Formula & Symmetry & Theory & K$_{0}$ [GPa] \\
\hline
cubic Sc$_{4}$P$_{3}$Se & Pm-3m, no. 221 & BEEF-vdW & 93 \\
orthorhombic ordered CaSe$_{0.25}$S$_{0.5}$Te$_{0.25}$ & Pmmm, no. 47 & PET-MAD-S 1.6 (machine-learned potential) & 51 \\
tetragonal TiCdK$_{2}$O$_{4}$ & I-4, no. 82 & PBEsol & 44 \\
trigonal Al$_{2}$CaGe$_{2}$O$_{8}$ & P-3, no. 147 & PET-OMat-S (machine-learned potential) & 89 \\
orthorhombic CuIrLaCa & Amm2, no. 38 & MACE-MPA-0 (machine-learned potential) & 57 \\
cubic LuKFr$_{2}$I$_{6}$ & Fm-3m, no. 225 & LDA & 17 \\
cubic Zr$_{3}$As & Pm-3n, no. 223 & optPBE-vdW & 104 \\
tetragonal GaNb$_{4}$Si & I422, no. 97 & MACE-MPA-0 (machine-learned potential) & 222 \\
orthorhombic IrY$_{2}$Si & Amm2, no. 38 & PET-OMAD-S (machine-learned potential) & 95 \\
rhombohedral ordered Hg$_{0.25}$Cd$_{0.75}$S$_{0.25}$Te$_{0.75}$ & R3m, no. 160 & PET-OMat-S (machine-learned potential) & 37 \\
LiSr2AgO4 & P4/mmm & HSEsol & 102 \\
tetragonal RhZrTi$_{4}$ & P4/mmm, no. 123 & PET-OMat-S (machine-learned potential) & 111 \\
trigonal Na$_{3}$ClBr$_{2}$ & P-3m1, no. 164 & LDA & 28 \\
tetragonal Cu$_{2}$AgAsS$_{4}$ & I-42m, no. 121 & MACE-MPA-0 (machine-learned potential) & 56 \\
Ca3Mg2Cu2As4 & P-3m1 & PBEsol & 62 \\
TlInH2S2 & P-1 & r²SCAN+D3(BJ) & 12 \\